amorphous oxide with a metal composition of In:Ga:Zn = 2:3:1, O atom (bonded to 3 In and 1 Zn; to 2 In and 1 Ga without the defect; 2.79 Å from the defect) at interstitial H (charge -1; as a hydroxyl; nearest metals In at 2.6 Å, Ga at 2.6 Å, In at 2.7 Å, Ga at 2.8 Å and In at 2.8 Å); HSE06 on r2SCAN geometries (remark: such values missed their lab check; a learned potential made the glass; metals trap two of the electrons, and in HSE06 such forms are almost never as stable as charge +1; includes a lasting rearrangement of the glass); oxygen-17 quadrupolar coupling C_Q -3.75 MHz
an O vacancy with added 2 H near the interface of amorphous ZrO2 on amorphous Al2O3, 0.1 Å into the amorphous Al2O3 from interface 1; HISS (remark: one site in one model; not checked against measurements); total energy gain from adding 2 free H atoms, charge state +1 throughout 4.90 eV; total energy gain from adding 2 free H atoms, charge state 0 throughout 5.49 eV; total energy gain from adding 2 free H atoms, charge state -1 throughout 5.56 eV; total energy gain from adding 2 free H atoms, charge state -2 throughout 5.60 eV; passivation energy gain relative to 2 free H atoms (positive = bound), for the Fermi level at E_C in a-ZrO2 5.56 eV